* BaC2O4 [P-1]: r2SCAN meta-GGA formation energy relative to the convex hull 77 meV per atom, cohesive energy 6.06 eV per atom, calculated density 3.92 g/cm³
* hexagonal ZnIn2S4 [#164]: r²SCAN+rVV10 ratio of bulk to shear moduli (K/G) 2.39, P-wave velocity V_P 3.75 km/s, transverse sound velocity 1.94 km/s, average sound velocity 2.17 km/s, θ_Debye 227 K, κ_L,min 0.52 W/(m K)
* Ag2HgSnTeS3 [#8]: r²SCAN+rVV10 elastic constant C11 77.2 GPa, elastic constant C12 25.5 GPa, elastic constant C13 44.4 GPa, elastic constant C22 62.3 GPa, elastic constant C23 37.8 GPa, elastic constant C33 60.4 GPa
* PdCu2Zn6 [#189]: r2SCAN meta-GGA reflectance dip wavelength 520 nm, R_min at the reflectivity dip 55 %
* C14H17NO3S [#4]: r²SCAN+rVV10 computed energy band gap 4.44 eV
* V2H [I41/amd]: r2SCAN meta-GGA (remark: elastically unstable) calculated density 6.00 g/cm³
* FeIn2Te4 [#121]: HSE06 hybrid DFT computed lowest direct bandgap 1.48 eV, computed E_g^SOC 1.48 eV
* C2H6O2S [#63]: r²SCAN+rVV10 elastic constant C11 26.9 GPa, elastic constant C12 7.6 GPa, elastic constant C13 7.5 GPa, elastic constant C22 34.0 GPa, elastic constant C23 10.3 GPa, elastic constant C33 19.1 GPa
* Sr2FeO4 [P21/c]: r²SCAN+U E_form -2.43 eV per atom
* Na2LiMnH6 [Fm-3m]: r²SCAN shifted to the HSE06 gap lowest photon energy with direct absorption coefficient α_dir ≥ 10 μm⁻¹ 5.84 eV, linear absorption coefficient (direct transitions, 589 nm) 0.00 per μm, ideal PCE at 0.5 μm absorber thickness (direct transitions only) 0.7 %
* Sr4Se3 [#166]: r²SCAN+rVV10 real permittivity ε′ at 633 nm 4.4, imaginary part of the dielectric constant at a wavelength of 633 nm 1.8
* RbCaAs [#129]: r2SCAN meta-GGA E_g (r2SCAN, no SOC) 1.92 eV
* K2Li12Te7 [#147]: r2SCAN meta-GGA K 3p electron count per atom (filled states) 6.0, band center ε_3p − E_VBM of occupied K states -14.30 eV, Te 5s electron count per atom (filled states) 1.8, band center ε_5s − E_VBM of occupied Te states -10.36 eV, Te 5p electron count per atom (filled states) 5.3, band center ε_5p − E_VBM of occupied Te states -1.90 eV
* LaMgAgAu [#216]: r2SCAN meta-GGA average Bader volume of La 21.6 Å^3, average Bader volume of Mg 8.5 Å^3, average Bader volume of Ag 29.0 Å^3, average Bader volume of Au 33.8 Å^3
* Rb3ZnNi2F9 [#164]: r²SCAN+U total magnetic moment per atom 0.00 μB/atom
* La3PdN [#10]: r²SCAN+rVV10 mean Bader charge on lanthanum atoms 1.17 e, mean Bader charge on palladium atoms -1.70 e, mean Bader charge on nitrogen atoms -1.80 e
* Zr2CoNi [#11]: r2SCAN meta-GGA electric field gradient V_zz at Co 5.92 ×10²¹ V/m², Co-site field-gradient asymmetry parameter 0.75, magnitude of the Co quadrupole coupling constant 60.1 MHz, frequency of the uppermost Co NQR line 12.1 MHz, electric field gradient V_zz at Ni 3.75 ×10²¹ V/m², Ni-site field-gradient asymmetry parameter 0.35
* Tl2AlPu3O12 [#12]: r2SCAN meta-GGA hole eff. mass (23° from ab-plane normal) 18 m₀, effective hole mass parallel to b 26 m₀
* RhIrPt [#107]: r2SCAN meta-GGA worst-axis resistivity scaling figure of merit ρ_0 × λ 5.13 ×10⁻¹⁶ Ω m²
* Ca2Au3Al4Sn [#115]: r2SCAN meta-GGA ω_p 5.32 eV, rms electron group velocity at E_F 7.81 ×10⁵ m/s, ρ_0λ product 13.9 ×10⁻¹⁶ Ω m², minimum plasma frequency 4.16 eV, largest principal plasma frequency 5.81 eV, best-axis ρλ 11.7 ×10⁻¹⁶ Ω m²
* Ir5BeGa4 [P4/mmm]: r2SCAN meta-GGA computed energy band gap 0.00 eV
* C24H24BN [#121]: r²SCAN+rVV10 nearest-neighbour bond length d(H–N) 1.02 Å, nearest-neighbour bond length d(C–H) 1.08 Å, NN C–C separation 1.39 Å, nearest-neighbour bond length d(C–B) 1.64 Å
* Ba6Rh2PdAg [R3]: r2SCAN meta-GGA elastic constant C11 34.8 GPa, elastic constant C12 19.8 GPa, elastic constant C13 18.8 GPa, elastic constant C33 30.1 GPa, elastic constant C44 10.1 GPa, elastic constant C14 -0.8 GPa
* BaCuCrS3 [#63]: r2SCAN meta-GGA E_form -1.31 eV per atom